HSE06 gives chromium antimony trisulfide (P2_1/m) a calculated monolayer band gap of 1.19 eV.
HSE06 gives C12H10Cu2N4O8 (P21/c) a calculated monolayer band gap of 3.27 eV.
HSE06 predicts that RhOF (Pmmn) has a calculated monolayer band gap of 2.29 eV.
HSE06 predicts that Cd3PbCl8 (R-3m) has a calculated monolayer band gap of 4.43 eV.
HSE06 predicts that ReAg2Br6 (R-3) has a calculated monolayer band gap of 2.32 eV.
HSE06 predicts that VSiTe3 (P-1) has a calculated monolayer band gap of 0.91 eV.
r2SCAN+rVV10 gives GaSF (P3m1) a calculated monolayer band gap of 4.12 eV.
r2SCAN+rVV10 gives InGaGeF6 (P3m1) a calculated monolayer band gap of 4.20 eV and a calculated monolayer direct band gap of 4.25 eV.
r2SCAN+rVV10 gives KN2SO2F5 (P2_1/m) a calculated monolayer band gap of 4.16 eV and a calculated monolayer direct band gap of 4.24 eV.
HSE06 gives GaInTeSe (P3m1) a calculated monolayer band gap of 1.13 eV.
HSE06 predicts that C7H5CaNO5 (P2_1/c) has a calculated monolayer band gap of 4.96 eV.
r2SCAN+rVV10 predicts that TiTeSe4 (C2/m) has a calculated monolayer band gap of 0.39 eV, a calculated monolayer direct band gap of 0.43 eV and a calculated single-layer band gap including spin-orbit interaction of 0.33 eV.
HSE06 predicts that EuGa2I6 (R3) has a calculated monolayer band gap of 3.06 eV.
HSE06 gives RaAl2Br8 (P2/c) a calculated monolayer band gap of 5.67 eV.
HSE06 gives C4H8CaO10P2 (P2/c) a calculated monolayer band gap of 7.02 eV.
HSE06 gives RhI2Cl (C2/m) a calculated monolayer band gap of 2.45 eV.
HSE06 predicts that Zr2Se3S (Pmn2_1) has a calculated monolayer band gap of 1.25 eV.
r2SCAN+rVV10 predicts that NbTiTe4 (P2/m) has a calculated monolayer band gap of 0.00 eV.
HSE06 gives Tl3LiS2 (C2/m) a calculated monolayer band gap of 2.34 eV.
HSE06 predicts that InAsSe (Pnma) has a calculated monolayer band gap of 1.86 eV.
HSE06 predicts that Tl2NaF3 (Immm) has a calculated monolayer band gap of 2.41 eV.
HSE06 gives VSn2I6 (C2/m) a calculated monolayer band gap of 2.74 eV.
HSE06 gives LiSb2F7 (Pnma) a calculated monolayer band gap of 5.43 eV.
HSE06 predicts that WO2F2 (Cmcm) has a calculated monolayer band gap of 4.16 eV.